First-principles data

Crystal	System	Theory	Remark	Classical electron capture barrier at charge +1 from the configuration coordinate diagram [eV]	Marcus barrier for electron capture in charge state +1 [eV]
m-HfO₂	molybdenum dopant on a hafnium site, total spin moment of 1 μB in the +1 charge state and 2 μB in the 0 charge state	DD-r2SCAN	such barriers missed their lab check, and real ones can be far lower	1.54	1.69